{"compound": "(101)-oriented α-cristobalite SiO2 with a single-silanol surface concentration of 4.9 × 10¹⁴ cm⁻²", "system": "C atom (in a molecule with no bond to the surface; bonded to 2 H, O and C; one of 3 alike) of intact adsorbed (3-aminopropyl)triethoxysilane, adsorption density 0.61 nm⁻²", "method": "r2SCAN ΔSCF on r2SCAN+rVV10 geometries", "remark": "not checked against measurements", "core-level C 1s binding-energy shift (relative to C bonded to 2 H, O and C in gaseous APTES) [eV]": 0.47, "initial-state part of the C 1s shift (relative to C bonded to 2 H, O and C in gaseous APTES) [eV]": 0.83, "final-state (screening) part of the C 1s shift (relative to C bonded to 2 H, O and C in gaseous APTES) [eV]": -0.36}
{"compound": "clean Ru(0001) surface", "system": "C atom (bonded to 3 C and Ru; one of 3 alike) of intact adsorbed (2,4-dimethylpentadienyl)(ethylcyclopentadienyl)ruthenium, adsorption density 0.99 nm⁻²", "method": "r2SCAN ΔSCF on r2SCAN+rVV10 geometries", "remark": "not checked against measurements; partly dissociated, with a bond stretched by over 18%", "core-level C 1s binding-energy shift (relative to C bonded to 3 C and Ru in gaseous Ru(EtCp)(dmpd), 1.43, 1.43, 1.50 and 2.15 Å from its heavy neighbours, after adding the adsorbate-free surface's work function) [eV]": -0.36, "initial-state part of the C 1s shift (relative to C bonded to 3 C and Ru in gaseous Ru(EtCp)(dmpd), 1.43, 1.43, 1.50 and 2.15 Å from its heavy neighbours, after adding the adsorbate-free surface's work function) [eV]": 1.99, "final-state (screening) part of the C 1s shift (relative to C bonded to 3 C and Ru in gaseous Ru(EtCp)(dmpd), 1.43, 1.43, 1.50 and 2.15 Å from its heavy neighbours, after adding the adsorbate-free surface's work function) [eV]": -2.35}